{"formula": "tetragonal BaO2", "sg": "I4/mmm", "case": "Na substituting for Ba, 1 in 8", "xc": "PBE0", "remark": "doubtful", "net magnetic moment of the simulation cell (spin only) [μ_B]": 0.000, "maximum local spin moment [μ_B]": 0.002}
{"formula": "K₂TaNbO₆", "sg": "Pmm2", "case": "Hf_Ta defect, 1 in every 4 substituted", "xc": "GGA-PBE", "remark": "doubtful: the moment doesn't fit the electron count, so bands are partly filled on this k-mesh", "net magnetic moment of the simulation cell (spin only) [μ_B]": 0.765, "maximum local spin moment [μ_B]": 0.056}
{"formula": "In₂Hf₂O₇", "sg": "C2/m", "xc": "GGA-PBEsol", "mean interatomic distance between indium and its 6 nearest neighbouring atoms [angstrom]": 2.211}
{"formula": "BaCu2As2", "sg": "I4/mmm", "xc": "GGA-PBE", "density of states within about 0.4 eV of the Fermi energy [states/eV per atom]": 0.420}
{"formula": "La₃SiI₅(001)", "sg": "P-1", "case": "slab thickness = 9.1 Å", "xc": "GGA-PBEsol", "theoretical minimum direct band gap [eV]": 0.506}
{"formula": "GeSi3O8", "sg": "C2/m", "xc": "GGA-PBEsol", "a-axis length [angstrom]": 8.492, "cell length b [angstrom]": 5.467, "c-axis lattice parameter [angstrom]": 4.258, "angle between the a and c axes of the conventional cell [degrees]": 90.45}
{"formula": "ScAl₃Ga₄S₁₂", "sg": "R3", "xc": "PET-OMat-S (machine-learned potential)", "elastic Debye temperature θD [K]": 382.8}
{"formula": "PdNi₅Al₆", "sg": "C2/m", "xc": "BLYP", "density of states within about 0.4 eV of the Fermi energy [states/eV per atom]": 0.394}
{"formula": "calcite-type ScBO3", "sg": "R-3c", "case": "N substituting for O, 16.7% N", "xc": "r²SCAN", "net magnetic moment of the simulation cell (spin only) [μ_B]": 1}
{"formula": "Au", "sg": "Im-3m", "xc": "GGA-PBE", "compression modulus [GPa]": 140, "experimental value": "Au (Fm-3m): bulk modulus = 173.2 GPa (298 K, isothermal)"}
{"formula": "MgO", "sg": "Fm-3m", "case": "neutral Mg vacancy, 54-atom cell", "xc": "GGA-PBE", "net magnetic moment of the simulation cell (spin only) [μ_B]": 1.996, "maximum local spin moment [μ_B]": 0.160}
{"formula": "α-LiAlO2", "sg": "R-3m", "case": "(11-20) surface, 7.0 Å film", "xc": "r²SCAN+D4", "ionisation energy [eV]": 5.89}
{"formula": "B3 zinc(II) oxide", "case": "Hᵢ× defect, 32 atoms/cell", "xc": "GGA-PBE", "theoretical largest energy gap near the Fermi level [eV]": 0.591, "theoretical HOMO-LUMO energy gap ΔEHL [eV]": 0.000, "experimental value": "undoped ZnO (zinc blende, F-43m): band gap = 3.27 eV"}
{"formula": "LiGaSe2", "sg": "R3m", "xc": "PET-OMAD-S+D3(BJ) (machine-learned potential)", "arithmetic mean of the Voigt and Reuss shear moduli [GPa]": 14.85, "Hill-averaged Young's modulus [GPa]": 39.62, "second-order elastic constant C11 [GPa]": 73.83, "second-order elastic constant C12 [GPa]": 38.18, "second-order elastic constant C13 [GPa]": 21.64, "second-order elastic constant C33 [GPa]": 56.43}
{"formula": "W₃MoS₈", "sg": "P-6m2", "case": "Sc_Mo defect, 1 in every 4 substituted", "xc": "r²SCAN+D3(BJ)", "energy of substitution [eV]": 0.51}
{"formula": "Mn₃Ir(0001)", "sg": "P6₃/mmc", "case": "slab thickness = 7.9 Å", "xc": "DFT-LDA", "remark": "doubtful", "workfunction [eV]": 5.33}